{"formula": "C1 W1", "sg": "P6̄m2, no. 187", "case": "WC-type, equibiaxial tensile strain in the (101̄0) plane, relaxed along the plane normal", "xc": "r2SCAN", "true stress averaged over the two in-plane directions at ε_biax = 0.8% [GPa]": 7.18, "true stress averaged over the two in-plane directions at ε_biax = 2% [GPa]": 17.2, "true stress averaged over the two in-plane directions at ε_biax = 4% [GPa]": 31.9, "true stress averaged over the two in-plane directions at ε_biax = 6% [GPa]": 43.8, "true stress averaged over the two in-plane directions at ε_biax = 8% [GPa]": 53.5, "true stress averaged over the two in-plane directions at ε_biax = 10% [GPa]": 60.8}
{"formula": "Al3 Ta1", "sg": "I4/mmm, no. 139", "case": "D0₂₂ structure, equibiaxial tensile loading of the (110) plane, plane normal stress-free", "xc": "r2SCAN", "true stress averaged over the two in-plane directions at ε_biax = 12% [GPa]": 23.8}
{"formula": "Ga1 Sb1", "sg": "F4̄3m, no. 216", "case": "stretched equally in all directions within (100), thickness unconstrained", "xc": "RPBE", "true stress averaged over the two in-plane directions at ε_biax = 0.8% [GPa]": 0.55, "true stress averaged over the two in-plane directions at ε_biax = 2% [GPa]": 1.33, "true stress averaged over the two in-plane directions at ε_biax = 4% [GPa]": 2.48, "true stress averaged over the two in-plane directions at ε_biax = 6% [GPa]": 3.44, "true stress averaged over the two in-plane directions at ε_biax = 8% [GPa]": 4.21, "true stress averaged over the two in-plane directions at ε_biax = 10% [GPa]": 4.85}
{"formula": "Al1 As1", "sg": "F4̄3m, no. 216", "case": "stretched equally in all directions within (110), thickness unconstrained", "xc": "RPBE", "true stress averaged over the two in-plane directions at ε_biax = 0.8% [GPa]": 1.09, "true stress averaged over the two in-plane directions at ε_biax = 2% [GPa]": 2.64, "true stress averaged over the two in-plane directions at ε_biax = 4% [GPa]": 4.98, "true stress averaged over the two in-plane directions at ε_biax = 6% [GPa]": 6.97, "true stress averaged over the two in-plane directions at ε_biax = 8% [GPa]": 8.59, "true stress averaged over the two in-plane directions at ε_biax = 10% [GPa]": 9.82}